DFT results

At the LAK on r2SCAN geometries level, an O atom (bonded to 1 In and 2 Ga; 3.10 Å from the defect) at an O vacancy holding one H (charge -1; as H on metal; the missing O was bonded to 3 In and 1 Ga; nearest metals In at 2.0 Å, Ga at 2.1 Å, In at 2.2 Å, In at 2.4 Å and Ga at 3.2 Å) in amorphous In-Ga-O with In:Ga = 1:1 (remark: such values missed their lab check; a learned potential made the glass; it may ionize in a larger cell; metals trap two of the electrons, and in HSE06 such forms are almost never as stable as charge +1) shows a ¹⁷O quadrupole coupling constant (C_Q) of 5.36 MHz.

According to r2SCAN, an O atom (bonded to 3 In and 1 Zn; 3.87 Å from the defect) at interstitial H (charge +1; as a hydroxyl; nearest metals Zn at 2.3 Å, Zn at 2.4 Å, Zn at 2.8 Å, In at 2.9 Å and Zn at 2.9 Å) in amorphous In-Ga-Zn oxide (In:Ga:Zn = 4:2:3) (remark: such values missed their lab check; a learned potential made the glass) has a ¹⁷O quadrupole coupling constant (C_Q) of -2.54 MHz and a η$_Q$ of 0.69.

According to LAK on r2SCAN geometries, an O atom (bonded to 2 Ga and 1 Zn; 3.29 Å from the defect) at an O vacancy (charge 0; the missing O was bonded to 2 Ga and 1 Zn; nearest metals Ga at 2.3 Å, Zn at 2.7 Å, Ga at 3.1 Å, Ga at 3.2 Å and Zn at 3.5 Å) in am-InGaZnO$_4$ (remark: such values missed their lab check; a learned potential made the glass; includes a lasting rearrangement of the glass) has a ¹⁷O quadrupole coupling constant (C_Q) of 5.43 MHz.

According to r2SCAN, an O atom (bonded to 1 In, 2 Ga and 1 Zn; 3.48 Å from the defect) at an O vacancy holding two H (charge 0; as two H on metals; the missing O was bonded to 2 In, 1 Ga and 1 Zn; nearest metals In at 1.8 Å, Ga at 2.1 Å, Zn at 2.4 Å, In at 2.4 Å and In at 3.4 Å) in amorphous oxide with a metal composition of In:Ga:Zn = 2:3:1 (remark: such values missed their lab check; a learned potential made the glass) has a ¹⁷O quadrupole coupling constant (C_Q) of 4.19 MHz and a η$_Q$ of 0.69.

At the LAK on r2SCAN geometries level, an O atom (bonded to 2 In, 1 Ga and 1 Zn at 1.85 to 2.30 Å) in amorphous oxide with a metal composition of In:Ga:Zn = 3:1:1 (pristine, quenched model 4) (remark: such values missed their lab check; a learned potential made the glass) shows a ¹⁷O quadrupole coupling constant (C_Q) of -3.05 MHz.

At the r2SCAN level, an O atom (bonded to 2 In and 2 Zn at 1.89 to 2.19 Å) in amorphous oxide with a metal composition of In:Ga:Zn = 2:1:1 (pristine, quenched model 4) (remark: such values missed their lab check; a learned potential made the glass) shows a ¹⁷O quadrupole coupling constant (C_Q) of 1.58 MHz and a η$_Q$ of 0.42.

At the r2SCAN level, an O atom (bonded to 2 In and 2 Zn; 3.60 Å from the defect) at interstitial H (charge +1; as a hydroxyl; nearest metals In at 2.5 Å, In at 2.7 Å, In at 2.7 Å, Zn at 2.8 Å and Zn at 2.9 Å) in amorphous In-Zn-O with In:Zn = 1:1 (remark: such values missed their lab check; a learned potential made the glass; includes a lasting rearrangement of the glass) shows a ¹⁷O quadrupole coupling constant (C_Q) of 3.00 MHz and a η$_Q$ of 0.47.

At the HSE06 on r2SCAN geometries level, an O atom (bonded to 1 In and 2 Zn; 3.20 Å from the defect) at interstitial H (charge -1; as a hydroxyl; nearest metals Zn at 2.3 Å, In at 2.5 Å, In at 2.8 Å, Zn at 2.8 Å and Ga at 3.1 Å) in amorphous oxide with a metal composition of In:Ga:Zn = 1:1:2 (remark: such values missed their lab check; a learned potential made the glass; it may ionize in a larger cell; metals trap two of the electrons, and in HSE06 such forms are almost never as stable as charge +1; includes a lasting rearrangement of the glass) shows a ¹⁷O quadrupole coupling constant (C_Q) of 3.04 MHz.

At the r2SCAN level, an O atom (bonded to 3 In; 3.95 Å from the defect) at interstitial H (charge +1; as a hydroxyl; nearest metals In at 2.6 Å, In at 2.7 Å, In at 2.8 Å, In at 2.9 Å and In at 3.1 Å) in amorphous In2O3 (remark: such values missed their lab check; a learned potential made the glass) shows a ¹⁷O quadrupole coupling constant (C_Q) of 3.90 MHz and a η$_Q$ of 0.66.

At the LAK on r2SCAN geometries level, an O atom (bonded to 2 In and 2 Zn at 2.02 to 2.14 Å) in amorphous In-Zn-O with In:Zn = 1:2 (pristine, quenched model 1) (remark: such values missed their lab check; a learned potential made the glass) shows a ¹⁷O quadrupole coupling constant (C_Q) of -1.61 MHz.

At the r2SCAN with semicore states level, an O atom (bonded to 4 Zn at 1.93 to 2.25 Å) in amorphous oxide with a metal composition of In:Ga:Zn = 1:1:4 (pristine, quenched model 1) (remark: such values missed their lab check; a learned potential made the glass) shows a ¹⁷O quadrupole coupling constant (C_Q) of 2.04 MHz.

According to HSE06 on r2SCAN geometries, an O atom (bonded to 2 Ga and 2 Zn; 3.84 Å from the defect) at an O vacancy holding one H (charge +1; as H on metal; the missing O was bonded to 2 In, 1 Ga and 1 Zn; nearest metals In at 2.1 Å, In at 2.2 Å, Ga at 2.2 Å, Zn at 2.6 Å and Zn at 3.6 Å) in amorphous In-Ga-Zn oxide (In:Ga:Zn = 1:3:2) (remark: such values missed their lab check; a learned potential made the glass) has a ¹⁷O quadrupole coupling constant (C_Q) of -3.02 MHz.

According to HSE06 on r2SCAN geometries, an O atom (bonded to 2 Ga and 1 Zn at 1.80 to 1.99 Å) in amorphous Ga-Zn-O with Ga:Zn = 2:1 (pristine, quenched model 2) (remark: such values missed their lab check; a learned potential made the glass) has a ¹⁷O quadrupole coupling constant (C_Q) of 6.39 MHz.

According to r2SCAN, an O atom (bonded to 2 In and 1 Ga; 2.56 Å from the defect) at interstitial H (charge -1; as H on metal; nearest metals In at 1.8 Å, Ga at 1.9 Å, Zn at 3.3 Å, In at 3.4 Å and In at 3.4 Å) in amorphous In-Ga-Zn oxide (In:Ga:Zn = 2:2:1) (remark: such values missed their lab check; a learned potential made the glass; usually not the lowest form at this charge; includes a lasting rearrangement of the glass) has a ¹⁷O quadrupole coupling constant (C_Q) of 5.36 MHz and a η$_Q$ of 0.16.

According to HSE06 on r2SCAN geometries, an O atom (bonded to 4 In; 3.67 Å from the defect) at interstitial H (charge -1; as a hydroxyl; nearest metals Zn at 2.4 Å, Zn at 2.5 Å, In at 2.5 Å, Zn at 2.5 Å and In at 2.9 Å) in amorphous In-Ga-Zn oxide (In:Ga:Zn = 5:1:6) (remark: such values missed their lab check; a learned potential made the glass; metals trap two of the electrons, and in HSE06 such forms are almost never as stable as charge +1; includes a lasting rearrangement of the glass) has a ¹⁷O quadrupole coupling constant (C_Q) of -1.97 MHz.

At the HSE06 on r2SCAN geometries level, an O atom (bonded to 4 Zn at 1.92 to 2.03 Å) in amorphous oxide with a metal composition of In:Ga:Zn = 1:3:6 (pristine, quenched model 2) (remark: such values missed their lab check; a learned potential made the glass) shows a ¹⁷O quadrupole coupling constant (C_Q) of 1.73 MHz.

At the HSE06 on r2SCAN geometries level, an O atom (bonded to 2 In and 2 Ga; 2.81 Å from the defect) at an O vacancy holding one H (charge -1; as H on metal; the missing O was bonded to 1 In and 3 Ga; nearest metals In at 2.0 Å, Ga at 2.1 Å, Ga at 2.2 Å, Ga at 2.4 Å and Ga at 3.2 Å) in amorphous In-Ga-O with In:Ga = 1:2 (remark: such values missed their lab check; a learned potential made the glass; metals trap two of the electrons, and in HSE06 such forms are almost never as stable as charge +1) shows a ¹⁷O quadrupole coupling constant (C_Q) of -2.61 MHz.

At the LAK on r2SCAN geometries level, an O atom (bonded to 3 Ga; 2.83 Å from the defect) at an O vacancy holding one H (charge -1; as H on metal; the missing O was bonded to 1 In and 2 Ga; nearest metals Ga at 1.9 Å, In at 2.0 Å, Ga at 2.4 Å, Ga at 3.4 Å and Ga at 3.6 Å) in amorphous In-Ga-O with In:Ga = 1:5 (remark: such values missed their lab check; a learned potential made the glass; metals trap two of the electrons, and in HSE06 such forms are almost never as stable as charge +1) shows a ¹⁷O quadrupole coupling constant (C_Q) of 5.43 MHz.

At the LAK on r2SCAN geometries level, an O atom (bonded to 1 In and 2 Ga; 1.71 Å from the defect) at an O vacancy (charge +2; the missing O was bonded to 3 In and 1 Ga; nearest metals Ga at 1.6 Å, In at 2.1 Å, In at 2.5 Å, In at 2.8 Å and In at 3.3 Å) in amorphous oxide with a metal composition of In:Ga:Zn = 4:1:1 (remark: such values missed their lab check; a learned potential made the glass) shows a ¹⁷O quadrupole coupling constant (C_Q) of 5.38 MHz.

At the HSE06 on r2SCAN geometries level, an O atom (bonded to 4 In; 2.58 Å from the defect) at an O vacancy (charge +2; the missing O was bonded to 2 In and 1 Ga; nearest metals Ga at 2.0 Å, In at 2.0 Å, In at 2.9 Å, In at 3.4 Å and Ga at 3.5 Å) in amorphous oxide with a metal composition of In:Ga:Zn = 1:2:1 (remark: such values missed their lab check; a learned potential made the glass; includes a lasting rearrangement of the glass; the sign means little, as η is near 1) shows a ¹⁷O quadrupole coupling constant (C_Q) of -3.63 MHz.

According to r2SCAN with semicore states, an O atom (bonded to 3 In at 2.03 to 2.11 Å) in amorphous oxide with a metal composition of In:Ga:Zn = 5:1:3 (pristine, quenched model 4) (remark: such values missed their lab check; a learned potential made the glass) has a ¹⁷O quadrupole coupling constant (C_Q) of 5.86 MHz.

According to r2SCAN, an O atom (bonded to 2 In, 1 Ga and 1 Zn; 3.26 Å from the defect) at an O vacancy holding one H (charge +1; as H on metal; the missing O was bonded to 4 In; nearest metals In at 2.1 Å, In at 2.3 Å, In at 2.3 Å, In at 2.5 Å and Ga at 3.5 Å) in amorphous In-Ga-Zn oxide (In:Ga:Zn = 3:1:2) (remark: such values missed their lab check; a learned potential made the glass) has a ¹⁷O quadrupole coupling constant (C_Q) of 3.02 MHz and a η$_Q$ of 0.52.

At the LAK on r2SCAN geometries level, an O atom (bonded to 3 In and 1 Ga; 2.76 Å from the defect) at an O vacancy (charge 0; the missing O was bonded to 1 In and 2 Ga; nearest metals Ga at 2.0 Å, In at 2.1 Å, Ga at 2.3 Å, In at 2.4 Å and In at 3.2 Å) in amorphous In-Ga oxide (In:Ga = 2:1) (remark: such values missed their lab check; a learned potential made the glass; the sign means little, as η is near 1) shows a ¹⁷O quadrupole coupling constant (C_Q) of 2.80 MHz.